Calculated properties

Q: What does HSE give for the C<sub>i</sub> defect in zincblende InP?
A: The d<sub>NN</sub>(C–P) at q = +2 is 1.60 Å, the d<sub>NN</sub>(C–P) at q = +1 is 1.75 Å and the d<sub>NN</sub>(C–P) at q = 0 is 1.70 Å.